Calculated properties

Cd<sub>4</sub>HgS<sub>2</sub>TeSe<sub>2</sub> in Cm by HSE06 hybrid DFT (remark: doubtful: it includes the strain energy of another functional's geometry) => alloy formation enthalpy from the Cm parent compounds Cd<sub>4</sub>HgS<sub>2</sub>Se<sub>3</sub> and Cd<sub>4</sub>HgS<sub>2</sub>Te<sub>3</sub> 8.846 meV atom⁻¹